harmonic transition-state theory on r2SCAN+rVV10//rev-vdW-DF2 run on decomposition of surface-bound SiHN(CH3)2 to surface-bound N(CH3)2 and SiH on silicon-terminated tetragonal WSi2(112) (remark: the same calculation in rev-vdW-DF2 missed its lab check on barriers; the surface itself rearranges) finished: log10(kf/s⁻¹) at 200 °C = 12.1, log10(kf/s⁻¹) at 300 °C = 12.2, log10(kf/s⁻¹) at 400 °C = 12.4
r2SCAN ΔSCF run on amorphous multicomponent oxide with In, Ga and Zn cations in a mole ratio of 4:2:3, In atom (neighbours O at 2.05, 2.07, 2.13 and 2.14 Å; H at 2.00 Å; nearest metal In at 3.30 Å; 2.0 Å from the defect) at interstitial H (charge -1; as H on metal; nearest metals In at 2.0 Å, In at 2.0 Å, In at 2.3 Å, Zn at 3.0 Å and Zn at 3.0 Å) (remark: not checked against measurements; a learned potential made the glass; usually not the lowest form at this charge; includes a lasting rearrangement of the glass; without the cell's charged background, about 0.2 eV higher per unit of positive charge) finished: In 3d core-level shift (CLS) from the mean In binding energy in the pristine film = -0.10 eV